Relaxed structures from a DFT study of the reaction O-H* + V(NEtMe)4 → O-V(NEtMe)3* + HNEtMe (first ligand exchange) on α-cristobalite SiO2(101) with 4.9 single silanols per nm²

They can include metastable forms and reference structures, such as a clean host or a free molecule. Learned potentials proposed many of the starting structures, and made any amorphous part.

A slab (C12H48N4O64Si32V, net moment 1 μB), relaxed in r2SCAN+rVV10 with the first 40 atoms held:
161
Lattice="12.8567 0 0 -2.0524 12.6918 0 0 0 30" pbc="T T F"
H 7.08 2.814 6
H 3.353 5.987 6
H -0.375 9.16 6
H 8.755 12.333 6
H 1.73 0.184 6.474
H 10.859 3.357 6.474
H 7.132 6.53 6.474
H 3.405 9.703 6.474
O 5.86 1.102 7.332
O 2.133 4.275 7.332
O 11.262 7.448 7.332
O 7.535 10.621 7.332
Si 6.589 2.542 7.355
Si 2.862 5.715 7.355
Si -0.866 8.888 7.355
Si 8.264 12.061 7.355
Si 2.254 0.295 7.843
O 9.267 0.518 7.774
Si 11.383 3.467 7.843
O 5.539 3.691 7.774
Si 7.656 6.64 7.843
O 1.812 6.864 7.774
Si 3.929 9.813 7.843
O 10.941 10.037 7.774
O 0 2.816 7.898
O 9.129 5.989 7.898
O 5.402 9.162 7.898
O 1.675 12.335 7.898
Si 5.232 0.017 8.345
O 2.383 1.84 8.29
Si 1.505 3.19 8.345
O 11.512 5.013 8.29
Si 10.634 6.363 8.345
O 7.785 8.186 8.29
Si 6.907 9.536 8.345
O 4.058 11.358 8.29
O 7.806 2.577 8.414
O 4.078 5.75 8.414
O 0.351 8.923 8.414
O 9.481 12.096 8.414
Si 10.78 11.239 8.848
Si 9.105 1.72 8.854
O 10.409 2.673 8.864
Si 5.376 4.894 8.857
O 6.682 5.844 8.864
Si 1.646 8.064 8.851
O 2.953 9.014 8.866
O -0.773 12.192 8.864
O 5.277 0.64 9.833
O 1.541 3.828 9.824
O 10.665 7.003 9.822
O 6.931 10.143 9.84
O 1.399 7.497 10.343
O 10.573 10.672 10.344
O 8.912 1.159 10.358
O 5.171 4.35 10.367
O 0.12 2.11 11.205
O 9.236 5.291 11.203
O 1.819 11.602 11.215
Si 4.633 0.341 11.276
Si 0.883 3.539 11.262
Si 10 6.721 11.259
O 5.489 8.47 11.284
Si 6.293 9.878 11.296
O 3.584 1.521 11.625
O -0.155 4.718 11.621
O 8.964 7.906 11.609
O 5.273 11.083 11.641
Si 9.395 1.346 11.892
Si 5.644 4.517 11.909
Si 1.918 7.641 11.868
Si 11.076 10.847 11.871
O 3.388 7.002 11.997
O 10.879 0.75 12.105
O 7.13 3.919 12.104
O -0.302 10.232 12.052
O 9.493 2.905 12.312
O 2.056 9.194 12.309
Si 1.238 10.586 12.343
O -1.665 12.404 12.296
O 5.777 0.349 12.419
Si 12.427 1.102 12.355
O 2.044 3.535 12.388
Si 8.672 4.296 12.358
O 5.731 6.059 12.383
O 11.164 6.726 12.38
Si 4.893 7.442 12.395
O 7.459 9.872 12.417
O 8.371 0.531 12.841
Si 3.357 2.663 12.751
O 4.625 3.661 12.834
Si -0.386 5.855 12.754
O 0.892 6.843 12.833
Si 8.795 9.025 12.775
O 10.05 10.045 12.819
Si 5.064 12.197 12.801
O -0.22 1.822 13.81
O 8.841 5.038 13.801
O 1.393 11.307 13.801
O 5.005 8.091 13.874
H 4.947 9.048 13.988
H 9.743 5.115 14.14
H 0.685 1.795 14.152
O 3.022 1.943 14.178
O -0.735 5.139 14.175
O 8.693 8.323 14.228
H 2.261 11.223 14.214
O 4.831 11.404 14.185
H 3.267 1.013 14.252
H -0.456 4.221 14.278
H 8.337 7.428 14.258
H 7.874 2.566 14.481
H 8.975 12.183 14.469
H 7.342 11.557 14.73
H 5.042 11.724 15.135
H 5.711 3.573 15.198
H 8.732 10.592 15.215
C 8.343 11.613 15.161
H 6.835 1.398 15.276
C 7.435 2.298 15.449
H 10.02 3.149 15.56
H 4.905 0.01 15.655
C 6.517 3.423 15.918
H 7.058 4.365 16.011
H 12.19 0.533 16.315
H 10.73 10.805 16.28
N 8.481 1.972 16.405
H 2.582 11.11 16.4
C 9.515 2.98 16.523
H 6.302 10.017 16.532
N 8.3 12.229 16.471
H 4.548 9.823 16.581
C 2.769 12.166 16.604
N 5.251 11.819 16.79
H 6.073 3.181 16.887
H 9.121 3.944 16.87
C 5.39 10.38 17.01
C 9.62 12.536 17.003
V 8.799 0.292 17.138
H 1.902 12.56 17.136
H 10.272 2.658 17.243
C 10.493 11.303 17.221
C 4.04 12.36 17.422
H 6.237 0.744 17.584
H -1.421 11.59 17.692
H 9.99 10.581 17.868
H 11.546 0.374 17.951
H 5.437 10.137 18.08
H 3.916 11.911 18.418
N 8.975 0.463 18.979
H 7.798 2.163 19.102
H 7.869 11.294 19.116
C 8.363 1.515 19.776
C 7.573 12.122 19.762
H 10.104 2.799 19.874
H 8.477 12.485 20.268
H 7.641 1.074 20.482
H 6.899 11.726 20.535
C 9.371 2.358 20.553
H 8.861 3.167 21.079
H 9.907 1.766 21.297

A slab (C12H48N4O64Si32V, net moment 1 μB), relaxed in r2SCAN+rVV10 with the first 40 atoms held:
161
Lattice="12.8567 0 0 -2.0524 12.6918 0 0 0 30" pbc="T T F"
H 7.08 2.814 6
H 3.353 5.987 6
H -0.375 9.16 6
H 8.755 12.333 6
H 1.73 0.184 6.474
H 10.859 3.357 6.474
H 7.132 6.53 6.474
H 3.405 9.703 6.474
O 5.86 1.102 7.332
O 2.133 4.275 7.332
O 11.262 7.448 7.332
O 7.535 10.621 7.332
Si 6.589 2.542 7.355
Si 2.862 5.715 7.355
Si -0.866 8.888 7.355
Si 8.264 12.061 7.355
Si 2.254 0.295 7.843
O 9.267 0.518 7.774
Si 11.383 3.467 7.843
O 5.539 3.691 7.774
Si 7.656 6.64 7.843
O 1.812 6.864 7.774
Si 3.929 9.813 7.843
O 10.941 10.037 7.774
O 0 2.816 7.898
O 9.129 5.989 7.898
O 5.402 9.162 7.898
O 1.675 12.335 7.898
Si 5.232 0.017 8.345
O 2.383 1.84 8.29
Si 1.505 3.19 8.345
O 11.512 5.013 8.29
Si 10.634 6.363 8.345
O 7.785 8.186 8.29
Si 6.907 9.536 8.345
O 4.058 11.358 8.29
O 7.806 2.577 8.414
O 4.078 5.75 8.414
O 0.351 8.923 8.414
O 9.481 12.096 8.414
Si 1.645 8.064 8.848
Si 9.103 1.717 8.859
O 10.407 2.673 8.864
Si 5.378 4.898 8.859
O 6.686 5.845 8.863
O 2.953 9.013 8.866
Si 10.785 11.24 8.853
O -0.777 12.202 8.861
O 5.249 0.67 9.813
O 1.523 3.814 9.834
O 10.644 6.995 9.828
O 6.961 10.151 9.829
O 1.378 7.486 10.331
O 8.904 1.153 10.362
O 5.182 4.398 10.387
O 10.646 10.669 10.36
O -0.021 2.202 11.24
O 5.428 8.545 11.248
O 1.723 11.7 11.228
Si 4.582 0.417 11.253
Si 0.821 3.586 11.261
O 9.186 5.339 11.263
Si 9.966 6.763 11.267
Si 6.246 9.949 11.258
O 5.259 11.194 11.499
O 3.56 1.637 11.563
O -0.168 4.819 11.582
O 8.949 7.973 11.592
Si 9.306 1.338 11.92
Si 5.6 4.615 11.938
Si 1.886 7.693 11.852
Si 11.075 10.915 11.904
O 3.35 7.05 12.008
O 10.795 0.767 12.202
O 7.07 4.008 12.209
O 2.029 9.256 12.223
O 9.398 2.909 12.314
O -0.314 10.346 12.255
O -1.713 12.49 12.26
O 5.727 0.431 12.379
Si 12.342 1.158 12.382
O 1.955 3.554 12.417
Si 8.633 4.326 12.407
O 5.693 6.163 12.405
O 11.124 6.785 12.396
Si 4.844 7.546 12.39
O 7.397 9.921 12.405
Si 1.263 10.667 12.398
Si 3.315 2.729 12.729
Si -0.41 5.926 12.741
Si 8.753 9.1 12.743
O 4.54 3.78 12.839
O 0.853 6.927 12.842
O 9.985 10.146 12.816
Si 4.952 12.174 12.779
O 8.276 0.532 12.863
O 4.934 8.271 13.836
O 1.64 11.325 13.843
O -0.271 1.839 13.855
O 8.879 5.014 13.87
H 4.787 9.235 13.886
H 2.601 11.307 14.047
H 0.651 1.828 14.149
O 3.036 1.963 14.146
H 9.807 5.123 14.126
O -0.757 5.172 14.148
O 4.635 11.326 14.073
H 3.363 1.056 14.213
H -0.441 4.265 14.241
H 8.356 7.488 14.229
O 8.654 8.404 14.207
H 7.115 2.384 14.332
H 7.985 11.24 14.446
H 9.718 0.181 14.974
H 5.798 11.378 15.141
H 9.377 2.528 15.196
H 5.376 3.953 15.25
H 5.886 1.561 15.275
C 6.712 2.27 15.345
C 7.807 11.854 15.332
H 7.027 9.376 15.743
H 6.993 4.38 15.798
H 9.845 12.268 15.819
C 6.216 3.617 15.859
N 6.515 11.419 15.934
N 7.735 1.676 16.201
C 8.996 2.395 16.217
C 8.989 11.769 16.277
H 3.753 10.615 16.404
C 6.6 10.053 16.487
H 9.277 10.736 16.475
H 4.035 1.746 16.643
H 2.19 11.367 16.566
H 8.899 3.389 16.669
H 5.602 9.699 16.742
H 9.75 1.841 16.785
H 5.88 3.537 16.895
V 7.641 0.111 17.137
C 3.141 11.206 17.084
H 8.774 12.259 17.23
H 3.098 0.403 17.307
H 7.224 10.036 17.381
N 3.793 12.463 17.391
C 3.796 1.203 17.558
H 2.931 10.621 17.993
C 5.057 0.665 18.228
H 3.281 1.89 18.233
H 5.694 1.507 18.516
N 8.424 0.159 18.819
H 8.728 2.213 18.891
H 11.005 1.189 18.992
H 5.677 10.897 19.145
H 4.783 0.144 19.16
C 8.908 1.338 19.519
C 6.237 11.68 19.664
C 10.387 1.273 19.887
H 7.207 11.251 19.943
H 8.312 1.48 20.435
H 10.683 2.178 20.422
H 10.603 0.42 20.531
H 5.694 11.919 20.589

A slab (C12H48N4O64Si32V, net moment 1 μB), relaxed in r2SCAN+rVV10 with the first 40 atoms held:
161
Lattice="12.8567 0 0 -2.0524 12.6918 0 0 0 30" pbc="T T F"
H 7.08 2.814 6
H 3.353 5.987 6
H -0.375 9.16 6
H 8.755 12.333 6
H 1.73 0.184 6.474
H 10.859 3.357 6.474
H 7.132 6.53 6.474
H 3.405 9.703 6.474
O 5.86 1.102 7.332
O 2.133 4.275 7.332
O 11.262 7.448 7.332
O 7.535 10.621 7.332
Si 6.589 2.542 7.355
Si 2.862 5.715 7.355
Si -0.866 8.888 7.355
Si 8.264 12.061 7.355
Si 2.254 0.295 7.843
O 9.267 0.518 7.774
Si 11.383 3.467 7.843
O 5.539 3.691 7.774
Si 7.656 6.64 7.843
O 1.812 6.864 7.774
Si 3.929 9.813 7.843
O 10.941 10.037 7.774
O 0 2.816 7.898
O 9.129 5.989 7.898
O 5.402 9.162 7.898
O 1.675 12.335 7.898
Si 5.232 0.017 8.345
O 2.383 1.84 8.29
Si 1.505 3.19 8.345
O 11.512 5.013 8.29
Si 10.634 6.363 8.345
O 7.785 8.186 8.29
Si 6.907 9.536 8.345
O 4.058 11.358 8.29
O 7.806 2.577 8.414
O 4.078 5.75 8.414
O 0.351 8.923 8.414
O 9.481 12.096 8.414
Si 5.377 4.891 8.85
Si 9.106 1.721 8.851
O 10.408 2.677 8.862
O 6.679 5.847 8.864
Si 1.649 8.064 8.853
O 2.952 9.018 8.864
Si 10.781 11.238 8.855
O -0.775 12.195 8.863
O 5.255 0.659 9.822
O 1.526 3.823 9.828
O 10.67 7.027 9.812
O 6.895 10.162 9.833
O 5.181 4.301 10.34
O 1.439 7.479 10.344
O 8.93 1.155 10.353
O 10.6 10.675 10.361
O 9.179 5.377 11.183
Si 9.979 6.786 11.242
O 1.739 11.692 11.236
Si 4.584 0.415 11.264
O 0.06 2.176 11.26
Si 0.856 3.587 11.271
O 5.431 8.57 11.333
Si 6.237 9.976 11.296
O 3.559 1.627 11.582
O -0.161 4.798 11.598
O 8.969 7.995 11.578
O 5.268 11.221 11.624
Si 9.38 1.4 11.888
Si 5.654 4.539 11.87
Si 1.918 7.687 11.878
Si 11.065 10.886 11.9
O 7.135 3.943 12.119
O 3.378 7.052 12.11
O 10.841 0.778 12.182
O 9.525 2.976 12.23
O 5.769 6.107 12.215
O 2.046 9.254 12.238
O -0.318 10.289 12.163
Si 8.678 4.346 12.332
O -1.694 12.451 12.286
O 5.721 0.444 12.404
Si 12.394 1.142 12.4
O 2.015 3.603 12.402
O 11.127 6.779 12.381
Si 4.91 7.465 12.404
O 7.43 9.975 12.392
Si 1.24 10.644 12.375
Si 3.346 2.742 12.737
Si -0.407 5.92 12.74
Si 8.741 9.101 12.742
O 8.305 0.679 12.846
O 4.613 3.747 12.828
O 0.858 6.92 12.836
O 10.012 10.098 12.844
Si 5.016 12.313 12.809
O 8.913 5.061 13.784
O 1.507 11.31 13.839
O -0.23 1.825 13.867
O 5.043 8.017 13.92
H 9.825 5.03 14.109
H 0.681 1.793 14.191
O 3.026 2.011 14.161
O -0.775 5.191 14.153
H 8.671 7.429 14.229
H 5.919 8.287 14.218
O 8.427 8.36 14.157
H 2.418 11.24 14.162
O 4.733 11.607 14.213
H 3.392 1.128 14.289
H -0.408 4.312 14.304
H 7.069 2.86 14.41
H 7.559 11.049 14.669
H 9.586 0.085 14.943
H 9.485 2.462 14.951
H 5.36 11.647 15.057
H 5.858 2.178 15.477
C 6.786 2.754 15.466
H 5.724 4.63 15.507
C 7.581 11.815 15.457
H 9.727 11.772 15.495
H 5.271 0.166 15.595
C 9.157 2.509 15.999
H 7.397 4.767 16.035
C 6.515 4.128 16.069
H 6.475 9.564 16.145
N 7.813 1.987 16.152
C 8.901 11.702 16.207
H 9.24 3.552 16.33
N 6.354 11.669 16.255
H 2.286 11.689 16.535
H 9.866 1.921 16.59
C 2.779 12.671 16.576
H 8.996 10.746 16.723
H 4.056 0.735 16.757
C 6.25 10.352 16.877
H 9.021 12.505 16.937
H 6.19 4.031 17.108
V 7.614 0.488 17.212
H 5.234 10.194 17.242
N 3.814 12.686 17.593
H 6.939 10.213 17.72
H 8.548 3.64 18.675
H 3.097 11.05 18.69
H 7.812 12.176 18.841
H 3.347 0.062 18.888
N 8.316 0.89 18.892
C 3.377 12.102 18.855
C 9.563 0.368 19.405
H 10.389 1.091 19.356
H 6.709 2.109 19.359
C 4.25 0.138 19.495
H 4.227 12.105 19.539
H 4.479 1.196 19.635
C 7.728 1.933 19.714
C 8.496 3.252 19.693
H 9.513 3.133 20.069
H 7.996 3.995 20.318
H 9.454 0.069 20.458
H 1.978 12.395 20.471
H 7.644 1.573 20.753

A slab (C12H48N4O64Si32V, net moment 1 μB), relaxed in r2SCAN+rVV10 with the first 40 atoms held:
161
Lattice="12.8567 0 0 -2.0524 12.6918 0 0 0 30" pbc="T T F"
H 7.08 2.814 6
H 3.353 5.987 6
H -0.375 9.16 6
H 8.755 12.333 6
H 1.73 0.184 6.474
H 10.859 3.357 6.474
H 7.132 6.53 6.474
H 3.405 9.703 6.474
O 5.86 1.102 7.332
O 2.133 4.275 7.332
O 11.262 7.448 7.332
O 7.535 10.621 7.332
Si 6.589 2.542 7.355
Si 2.862 5.715 7.355
Si -0.866 8.888 7.355
Si 8.264 12.061 7.355
Si 2.254 0.294 7.843
O 9.266 0.518 7.774
Si 11.383 3.467 7.843
O 5.539 3.691 7.774
Si 7.656 6.64 7.843
O 1.812 6.864 7.774
Si 3.929 9.813 7.843
O 10.942 10.037 7.774
O 0 2.816 7.898
O 9.129 5.989 7.898
O 5.402 9.162 7.898
O 1.675 12.335 7.898
Si 5.232 0.017 8.345
O 2.383 1.84 8.29
Si 1.505 3.19 8.345
O 11.512 5.013 8.29
Si 10.634 6.363 8.345
O 7.785 8.186 8.29
Si 6.907 9.536 8.345
O 4.058 11.358 8.29
O 7.806 2.577 8.414
O 4.078 5.75 8.414
O 0.351 8.923 8.414
O 9.48 12.096 8.414
Si 9.107 1.721 8.851
O 10.408 2.677 8.863
Si 5.377 4.891 8.854
O 6.679 5.847 8.864
Si 1.649 8.065 8.852
O 2.953 9.018 8.865
Si 10.778 11.239 8.851
O -0.774 12.191 8.865
O 5.255 0.627 9.837
O 1.542 3.846 9.815
O 10.664 7.008 9.822
O 6.906 10.166 9.833
O 1.441 7.492 10.348
O 10.557 10.678 10.349
O 8.934 1.154 10.353
O 5.191 4.31 10.351
O 0.134 2.122 11.193
Si 0.874 3.563 11.247
O 9.178 5.354 11.212
Si 4.613 0.386 11.296
Si 9.987 6.757 11.257
O 5.468 8.53 11.297
Si 6.262 9.944 11.295
O 1.775 11.664 11.313
O 3.592 1.603 11.608
O -0.186 4.732 11.588
O 8.986 7.97 11.606
O 5.266 11.163 11.654
Si 9.426 1.385 11.88
Si 5.666 4.522 11.887
Si 1.92 7.666 11.885
Si 11.072 10.858 11.873
O -0.322 10.212 12.046
O 10.898 0.773 12.125
O 7.14 3.913 12.136
O 3.394 7.05 12.097
O 9.545 2.955 12.244
O 5.781 6.089 12.255
O 2.022 9.213 12.327
O -1.649 12.417 12.287
O 5.778 0.433 12.415
Si 12.451 1.119 12.354
O 2.031 3.602 12.376
Si 8.682 4.313 12.358
O 11.144 6.737 12.389
Si 4.927 7.454 12.387
O 7.443 9.947 12.401
Si 1.207 10.613 12.417
Si 3.349 2.735 12.738
Si -0.399 5.858 12.733
O 8.381 0.626 12.842
O 4.618 3.733 12.839
O 0.88 6.841 12.818
Si 8.761 9.086 12.761
O 10.03 10.087 12.844
Si 5.073 12.305 12.797
O -0.166 1.855 13.795
O 8.908 5.013 13.818
O 5.053 8.077 13.882
O 1.396 11.289 13.864
H 0.749 1.829 14.113
O 2.97 2.018 14.154
H -0.437 4.211 14.243
H 9.815 4.97 14.153
O -0.733 5.125 14.152
H 5.94 8.286 14.199
O 8.461 8.36 14.186
H 3.368 1.156 14.326
H 8.702 7.429 14.262
O 4.958 11.671 14.282
H -0.778 9.205 14.412
H 4.245 11.043 14.43
H 1.328 10.717 14.733
H 1.358 8.072 14.981
H -1.066 7.642 15.178
H -0.519 12.072 15.218
C -0.672 8.647 15.344
H 3.288 9.279 15.287
H 10.672 11.533 15.346
C 0.779 8.556 15.776
H 2.329 12.583 15.774
C -1.391 12.075 15.878
H 0.327 0.421 16.007
H -1.292 9.138 16.096
N 1.406 9.856 16.073
C 2.852 9.654 16.223
H 3.348 10.585 16.504
H 4.059 1.454 16.561
C 4.477 0.449 16.71
H 0.871 7.9 16.656
H 5.553 0.561 16.893
H 8.999 11.306 16.944
H 3.079 8.905 16.994
N -1.071 11.465 17.155
V 0.676 10.948 17.502
H 9.625 9.871 17.759
N 1.757 12.437 17.787
C 9.457 10.944 17.866
C 10.764 11.673 18.168
H 12.612 0.06 18.27
H -1.075 8.968 18.55
H 8.742 11.102 18.676
H 3.201 1.5 18.767
C 3.681 0.537 19.001
N 0.746 9.892 19.021
H 5.687 1.378 19.082
H -1.698 11.335 19.13
C -0.304 8.936 19.321
H 0.091 7.912 19.362
H 2.721 10.371 19.423
H 3.007 0.007 19.682
C 5.008 0.798 19.708
H 2.296 8.698 19.775
C 1.936 9.737 19.843
H 3.45 12.551 19.965
H -0.791 9.143 20.283
H 4.843 1.361 20.629
C 1.721 10.095 21.311
H 1.373 11.125 21.409
H 0.987 9.441 21.782
H 2.657 9.997 21.865

A slab (C9H39N3O64Si32V, net moment 1 μB), relaxed in r2SCAN+rVV10 with the first 40 atoms held:
148
Lattice="12.8567 0 0 -2.0524 12.6918 0 0 0 30" pbc="T T F"
H 7.08 2.814 6
H 3.353 5.987 6
H -0.375 9.16 6
H 8.755 12.333 6
H 1.73 0.184 6.474
H 10.859 3.357 6.474
H 7.132 6.53 6.474
H 3.405 9.703 6.474
O 5.86 1.102 7.332
O 2.133 4.275 7.332
O 11.262 7.448 7.332
O 7.535 10.621 7.332
Si 6.589 2.542 7.355
Si 2.862 5.715 7.355
Si -0.866 8.888 7.355
Si 8.264 12.061 7.355
Si 2.254 0.295 7.843
O 9.267 0.518 7.774
Si 11.383 3.467 7.843
O 5.539 3.691 7.774
Si 7.656 6.64 7.843
O 1.812 6.864 7.774
Si 3.929 9.813 7.843
O 10.941 10.037 7.774
O 0 2.816 7.898
O 9.129 5.989 7.898
O 5.402 9.162 7.898
O 1.675 12.335 7.898
Si 5.232 0.017 8.345
O 2.383 1.84 8.29
Si 1.505 3.19 8.345
O 11.512 5.013 8.29
Si 10.634 6.363 8.345
O 7.785 8.186 8.29
Si 6.907 9.536 8.345
O 4.058 11.358 8.29
O 7.806 2.577 8.414
O 4.078 5.75 8.414
O 0.351 8.923 8.414
O 9.481 12.096 8.414
Si 10.777 11.238 8.849
Si 9.107 1.721 8.851
O 10.408 2.677 8.863
Si 5.377 4.892 8.857
O 6.681 5.846 8.864
Si 1.649 8.068 8.858
O 2.956 9.016 8.863
O -0.775 12.191 8.864
O 5.261 0.626 9.837
O 1.537 3.839 9.818
O 10.657 6.999 9.827
O 6.93 10.164 9.828
O 10.547 10.666 10.341
O 8.926 1.156 10.352
O 5.182 4.335 10.364
O 1.446 7.531 10.371
O 0.071 2.163 11.21
Si 0.852 3.583 11.247
O 9.154 5.357 11.223
O 5.444 8.519 11.248
Si 4.593 0.379 11.284
Si 9.965 6.758 11.257
Si 6.242 9.932 11.263
O 1.729 11.673 11.273
O 3.588 1.614 11.581
O -0.174 4.787 11.567
O 8.961 7.976 11.588
O 5.239 11.155 11.575
Si 9.382 1.385 11.889
Si 5.628 4.54 11.91
Si 1.885 7.735 11.92
Si 11.037 10.868 11.869
O -0.361 10.232 12.08
O 10.854 0.783 12.157
O 7.104 3.946 12.171
O 3.359 7.123 12.166
O 9.493 2.954 12.26
O 5.722 6.105 12.303
O -1.694 12.435 12.252
O 5.745 0.393 12.422
Si 12.409 1.135 12.359
O 2.005 3.596 12.38
Si 8.653 4.325 12.377
O 11.111 6.746 12.401
Si 4.906 7.495 12.391
O 1.987 9.281 12.366
O 7.393 9.936 12.399
Si 1.16 10.68 12.438
Si 3.324 2.72 12.73
Si -0.415 5.887 12.732
Si 8.723 9.086 12.745
O 8.322 0.614 12.826
O 4.579 3.735 12.849
O 0.838 6.902 12.84
O 9.98 10.1 12.831
Si 5.043 12.252 12.759
O -0.19 1.84 13.813
O 8.897 5.027 13.833
O 5.114 8.206 13.85
O 1.309 11.419 13.845
H 0.728 1.808 14.127
O 2.954 1.954 14.123
O -0.735 5.111 14.132
H 3.223 1.024 14.173
H -0.442 4.194 14.199
H 9.805 4.982 14.163
H 6.023 8.223 14.179
O 8.41 8.348 14.163
H 4.83 10.546 14.174
O 4.942 11.503 14.189
H 8.716 7.438 14.263
H -1.336 10.755 14.802
H 5.61 1.358 14.946
H 1.705 7.718 15.142
H 2.717 9.146 15.102
H 10.723 12.293 15.155
H 11.424 8.218 15.569
C -1.585 11.456 15.599
C 2.046 8.563 15.749
V 1.204 11.149 15.708
H -0.309 6.906 15.944
C 5.722 1.553 16.013
H 5.638 2.63 16.171
N 0.947 9.385 16.216
H 6.725 1.245 16.309
H 10.595 10.941 16.294
N -0.374 11.882 16.282
C -0.885 7.724 16.375
H 3.668 1.24 16.532
H 1.493 1.934 16.524
H 2.653 8.173 16.58
N 2.558 12.079 16.58
H -0.143 1.281 16.685
H 4.652 11.753 16.669
C 4.639 0.824 16.808
H 3.658 10.326 16.948
H 11.247 7.288 17.068
C 0.008 8.728 17.099
C 3.721 11.401 17.122
C 0.829 1.36 17.174
C -0.626 12.679 17.473
H -0.607 9.498 17.569
H 4.779 1.023 17.883
H 0.552 8.216 17.91
H 2.366 0.1 18.015
H 0.692 1.919 18.101
H -1.311 12.122 18.13
H 3.783 11.558 18.208

A slab (C9H39N3O64Si32V, net moment 1 μB), relaxed in r2SCAN+rVV10 with the first 40 atoms held:
148
Lattice="12.8567 0 0 -2.0524 12.6918 0 0 0 30" pbc="T T F"
H 7.08 2.814 6
H 3.353 5.987 6
H -0.375 9.16 6
H 8.755 12.333 6
H 1.73 0.184 6.474
H 10.859 3.357 6.474
H 7.132 6.53 6.474
H 3.405 9.703 6.474
O 5.86 1.102 7.332
O 2.133 4.275 7.332
O 11.262 7.448 7.332
O 7.535 10.621 7.332
Si 6.589 2.542 7.355
Si 2.862 5.715 7.355
Si -0.866 8.888 7.355
Si 8.264 12.061 7.355
Si 2.254 0.295 7.843
O 9.267 0.518 7.774
Si 11.383 3.467 7.843
O 5.539 3.691 7.774
Si 7.656 6.64 7.843
O 1.812 6.864 7.774
Si 3.929 9.813 7.843
O 10.941 10.037 7.774
O 0 2.816 7.898
O 9.129 5.989 7.898
O 5.402 9.162 7.898
O 1.675 12.335 7.898
Si 5.232 0.017 8.345
O 2.383 1.84 8.29
Si 1.505 3.19 8.345
O 11.512 5.013 8.29
Si 10.634 6.363 8.345
O 7.785 8.186 8.29
Si 6.907 9.536 8.345
O 4.058 11.358 8.29
O 7.806 2.577 8.414
O 4.078 5.75 8.414
O 0.351 8.923 8.414
O 9.481 12.096 8.414
Si 9.106 1.721 8.851
O 10.407 2.677 8.862
Si 5.378 4.891 8.853
O 6.679 5.848 8.863
Si 1.649 8.064 8.852
O 2.953 9.018 8.864
Si 10.783 11.238 8.854
O -0.776 12.198 8.863
O 5.247 0.68 9.809
O 1.527 3.835 9.823
O 10.649 7.008 9.823
O 6.897 10.158 9.834
O 5.193 4.308 10.349
O 1.439 7.482 10.344
O 8.931 1.153 10.353
O 10.619 10.665 10.358
Si 4.57 0.444 11.247
O 0.028 2.211 11.237
O 1.74 11.712 11.228
Si 0.838 3.614 11.258
O 9.142 5.401 11.25
Si 9.961 6.798 11.261
Si 6.235 9.983 11.297
O 5.441 8.574 11.357
O 3.536 1.648 11.563
O -0.167 4.835 11.58
O 8.972 8.031 11.585
O 5.248 11.223 11.595
Si 9.377 1.401 11.89
Si 5.645 4.543 11.887
Si 1.915 7.703 11.877
Si 11.076 10.908 11.896
O 3.373 7.066 12.117
O 10.842 0.788 12.183
O 9.51 2.976 12.231
O 7.113 3.935 12.171
O 5.758 6.111 12.236
O 2.047 9.273 12.222
O -0.31 10.319 12.198
O -1.682 12.482 12.237
O 5.723 0.495 12.369
Si 12.395 1.162 12.376
O 1.984 3.613 12.403
Si 8.658 4.338 12.381
O 11.115 6.797 12.396
Si 4.904 7.472 12.424
O 7.425 10.014 12.397
Si 1.253 10.667 12.377
Si 3.319 2.755 12.726
Si -0.413 5.942 12.739
Si 8.742 9.143 12.743
O 8.305 0.661 12.839
O 4.581 3.76 12.827
O 0.849 6.947 12.838
O 10.011 10.142 12.843
Si 4.994 12.324 12.768
O -0.199 1.83 13.845
O 1.565 11.336 13.834
O 8.897 4.999 13.854
O 5.015 8.026 13.942
H 0.72 1.794 14.149
O 2.992 2.009 14.142
O -0.76 5.197 14.148
H 2.512 11.366 14.052
H 9.81 4.975 14.172
O 8.427 8.419 14.166
O 4.693 11.608 14.162
H 3.412 1.154 14.293
H -0.383 4.322 14.292
H 8.712 7.507 14.282
H 5.876 8.322 14.258
H 8.332 12.617 14.69
H 7.363 11.148 14.812
H 7.028 2.179 15.048
H 9.255 2.62 15.445
H 5.379 2.692 15.419
C 7.79 11.97 15.388
H 10.844 1.881 15.677
C 6.275 2.217 15.838
V 5.009 12.101 15.944
H 8.516 11.55 16.098
N 6.737 12.681 16.094
C 9.938 2.205 16.188
H 3.049 10.491 16.222
N 5.973 0.876 16.308
H 7.116 9.04 16.438
H 3.829 8.95 16.508
H 6.659 2.872 16.632
H 3.974 1.363 16.709
H 10.212 3.003 16.882
C 3.698 9.953 16.928
C 9.271 1.062 16.952
H 5.819 8.021 17.081
N 4.955 10.657 17.101
C 4.802 0.803 17.168
H 2.426 12.451 17.237
C 6.565 8.774 17.342
H 8.423 1.442 17.525
H 9.987 0.645 17.678
H 3.142 9.877 17.873
H 7.266 8.315 18.044
C 5.922 10.013 17.961
H 6.698 10.745 18.199
C 5.055 1.335 18.576
H 5.341 2.388 18.559
H 5.438 9.74 18.912
H 5.857 0.768 19.052
H 4.156 1.242 19.188
